[transition-state theory on r²SCAN+rVV10 (no better than guessing on published processes)] pristine Ru(0001) vs. AlN(0001) (top Al layer capped with 75% NH2 and 25% NH3), initial uptake of bis(acetylacetonato)dicarbonylruthenium with no inhibitor, precursor partial pressure 10 Pa (remark: this method missed its lab check on sticking probabilities; first steps on ideal surfaces, not a film's selectivity; this approach missed its lab check on selectivity; uptake on AlN may be too high; uptake on Ru(0001) may be too high): log10 of the relative uptake rate on Ru(0001) versus AlN at 150 °C = 13.3, log10 of the relative uptake rate on Ru(0001) versus AlN at 250 °C = 11.4, log10 of the relative uptake rate on Ru(0001) versus AlN at 350 °C = 10.4